First-principles data

Crystal, Space group, System, Method, "Computed direct gap E_g,dir [eV]"
BeNaSb, P6_3/mmc, "-2.4% biaxial strain in (0001), no Poisson relaxation", DFT-PBEsol, 1.427